RPBE ΔSCF on r²SCAN+rVV10 geometries run on uncovered (0001) face of ruthenium, Ru atom (in C10H9Ru; bonded to 8 C, and to 3 Ru of the surface) of reacted RuCp2 (split into C10H9Ru (on Ru) and H (on Ru)), adsorption density 0.99 nm⁻² (remark: its lab check passed, but had no case like this; other products may be lower; less sure for a transition metal in a compound) finished: Ru 3d5/2 binding energy (referenced to the Fermi level, calibrated to one measured line) = 280.07 eV, Ru 3d5/2 core-level shift with respect to the substrate line = 0.07 eV